First-principles data

Ba$_2$AgB$_2$S$_6$ in No. 12 / DFT-PBEsol / volume per atom: 22 Å3/atom
Ti$_2$PtAl$_3$ in No. 194, neutral Ti on the Al site (TiAl), 36-atom cell / DFT-PBEsol (remark: doubtful) / M$_{tot}$ per cell: 2.69 Bohr magnetons
Pt$_2$STe$_3$ in No. 12, 2D slab, 2 layers / r2SCAN+D3(BJ) / cleavage energy: 0.4 J/m^2
(010) GaAl$_3$N$_2$P$_2$ surface in No. 8, 6.9 Å film / PET-OMAD-S (machine-learned potential) / surface energy γ: 0.5 J/m^2
(100) LaRhSn$_2$ surface in No. 63, 6.8 Å film / DFT-PBEsol / DOS near E$_F$ (about ±0.2 eV): 0.759 states/eV per atom
IrCo$_2$Pt in No. 129 / MACE-MPA-0 (machine-learned potential) / lowest q = 0 optical phonon frequency ν$_{opt}$ (minus sign if imaginary): 95.91 cm^-1
Nb$_3$Te$_5$ in No. 1, neutral Te vacancy (VTe) (site 7 of 10), 32-atom cell, Te-rich / DFT-HSE06 (remark: doubtful: it includes the strain energy of another functional's geometry) / energy of formation: 3.1 eV
In$_2$Ga$_5$PAs$_6$ in No. 160, neutral As self-interstitial (As$_\text{i}$), 42-atom cell / DFT-HSE06 / theoretical gap between the highest occupied and lowest unoccupied levels: 0.000 eV
Pb7STe6 in P-1, Na substituting for Pb (site 4 of 4), 1 in 14 / rev-vdW-DF2 / theoretical largest spacing between adjacent energy levels near the Fermi level: 0.670 eV / theoretical gap between the highest occupied and lowest unoccupied levels: 0.000 eV
In2Ga2SeTe3 in P3m1 / HSE06+D3(BJ) / theoretical largest spacing between adjacent energy levels near the Fermi level: 0.470 eV / theoretical gap between the highest occupied and lowest unoccupied levels: 0.470 eV
Ag$_5$Pd$_3$ in No. 12 / DFT-r2SCAN / mass per unit volume: 10.93 g/cm³ / nearest-neighbor distance averaged over all atoms: 2.822 Å / unit cell dimension a: 19.20 Å / b: 2.863 Å / length of lattice vector c: 4.895 Å / conventional-cell β: 104.3 deg
CaO, Ge incorporated on the O sublattice (GeO), 1 in 27 / DFT-HSE06 (remark: doubtful: the run may have ended in a false, metastable or unconverged electronic or spin state) / theoretical largest spacing between adjacent energy levels near the Fermi level: 1.777 eV / theoretical gap between the highest occupied and lowest unoccupied levels: 0.000 eV [measured: undoped CaO (rocksalt, Fm-3m): band gap = 6.9 eV]